Simulation summary

Formula  Space group  Case  Method  Remark  Result
luzonite Ga0.75Al0.25As  P-43m, #215  Au_i center, alloy with an ordered atomic arrangement  hybrid DFT (HSE06)  a lower state may be missing; spin-orbit coupling matters here, and is left out; less sure for a partly filled d or f shell; this method missed its lab check  transition level above valence band (+1/-1) 1.26 eV; transition level below conduction band (+1/-1) 0.41 eV
H abstraction from CH3OH* forming CH3O* and H* on Ru(0001) functionalized with 2.5 acac per nm²  -  1.59 nm² cell, acac: acetylacetonate  harmonic transition-state theory on r²SCAN+rVV10//rev-vdW-DF2  the same calculation in rev-vdW-DF2 missed its lab check on clean surfaces' barriers; any barrier to entering the layer is left out  log10 of the reaction probability per collision from the gas (300 °C, if the layer doesn't block it) -0.4
SiH3N(CH3)2 on Si-terminated Mo3Si(110) with 14.8 F atoms per nm² preadsorbed  -  surface cell area 1.35 nm²  rev-vdW-DF2  this method missed its lab check on clean surfaces; the surface itself rearranges; the layer rearranges into a lower form than its reference; an adsorbed state may be short-lived; it may split as it lands; may include a further rebuilding of the surface; it binds differently on the clean surface  change in adsorption energy from the clean surface (positive if weaker) 1.65 eV
1.4×10²¹ cm⁻³ Be-doped GaAlAs2 (P-4m2 host, Ga-site dopant fraction 12.5%)  -  long-range-ordered alloy, regularly spaced neutral dopants, constrained to the pristine r2SCAN cell, no SO coupling  TASK on r²SCAN geometries  the same calculation in HSE06 missed its lab check  theoretical change in the band gap (undoped host with as many holes in jellium) 0.029 eV; optical effective mass (undoped host with as many holes in jellium) 0.507 m_e; unscreened plasma energy (undoped host with as many holes in jellium) 1.93 eV
the reaction SiH2Cl* → SiHCl* + H* on Si/Ti-terminated C54-TiSi2(131) (axes a < b < c)  -  -  RPBE//rev-vdW-DF2  not checked against measurements  reaction energy (each species adsorbed separately) -0.10 eV
one N atom on free-standing monolayer h-BN with a single B vacancy whose 3 rim atoms are replaced by O  -  -  HSE06-D3(BJ) on r²SCAN+rVV10 geometries  barely checked against measurements; bonds of the sheet break open; a lower state that displaces an atom of the sheet isn't counted  energy relative to ½ N2 (at its deepest site) 4.45 eV; energy relative to an adatom on the pristine sheet (at its deepest site) -0.22 eV
hydrolytic splitting of the B(OH)2-OSi(OH)3 cluster (borosilicate glass model) at its B-O linkage by H3O⁺ in acidic aqueous solution  -  explicit solvation by 2 further H2O, 1 mol dm⁻³ etchant, by an associative mechanism  LC-ωPBE-D3(BJ)/SMD//B3LYP-D4  this method missed its lab check; the change with temperature is unreliable; probably too high, as the hydronium must stay beside the bond  log10 of the Eyring rate per bond in s⁻¹ (80 °C, 1 mol/L of etchant) 2.0; log10 of the Eyring rate per bond in s⁻¹ (160 °C, 1 mol/L of etchant) 2.4
m-HfO2  -  (Nb_Hf + H_i) complex, defect charge -1, electron spin 1/2, point symmetry ~C1  DD-PBE0 on HSE06 geometries  -  net spin on all the H atoms -0.01 electrons; net spin on all the Hf atoms 0.04 electrons; net spin on all the Nb atoms 0.79 electrons; net spin on all the O atoms 0.18 electrons
S diffusion along the coincidence interface of Cu(111) with Ta-terminated trigonal Ta2N(0001)  -  matched at 13:9 surface cells, rotated by 13.9°, Ta2N strained by -1.2% and -1.2%  RPBE  the same calculation in r2SCAN missed its lab check; an idealized interface  activation energy including any defect formation (along [-101]) 1.39 eV; activation energy including any defect formation (along [1-21]) 1.39 eV; activation energy in the easiest direction minus the bulk's 0.11 eV; activation energy in the easiest direction minus the bulk's, plus the segregation energy -0.96 eV
GaAs  F-43m  Sb on As's site at the Ga core of the 90° Shockley partial, Burgers vector 1/6⟨112⟩, line along ⟨110⟩, glide plane (111), core structure: glide set, with the double-period reconstruction, one defect per 16.0 Å of line  DFT (r2SCAN)  not checked against measurements  transition level above the bulk valence band (+2/0, at the core) 0.26 eV
H-passivated Si(100)-2×1 surface made up of H–Si–Si–H dimers  -  band of the C-C stretch of CH3 bonded to C (mixed with the symmetric N-C stretch of CH2 bonded to C and N; the 2nd highest in wavenumber of 3 such; one mode per cell) at the reacting site after the step Si-H* + Hf(NEt2)4 → Si-Hf(NEt2)3* + HNEt2, cell area 1.2 nm²  DFT (PBEsol)  the product may have lower forms  harmonic wavenumber 998 cm-1
F-43m GaAs containing 6.9×10²⁰ cm⁻³ of Sn_As defects (3.12% of As sites)  -  periodic dopants in charge state q = 0, undoped lattice parameters from r2SCAN, w/o SOC  TASK on r²SCAN geometries  not checked against measurements  spectral weight kept by the unfolded band (at the Fermi surface) 64 %; share of the band on Sn (at the Fermi surface) 16 %; share of the band on the replaced atom before doping (at the Fermi surface) 2.3 %